Computed values

VAg2LiO4 (Pmn2_1, #31) | r²SCAN | crystallographic density Dx 5.30 g/cm^3 | E_compound − E_competing phases 24 meV/atom
Sn2HgCu2O4 (Pm, #6) | r2SCAN+rVV10 | crystallographic density Dx 8.63 g/cm^3 | E_compound − E_competing phases 60 meV/atom | cohesive energy 4.28 eV/atom | total density of states (TDOS) at EF 0.09 per eV per atom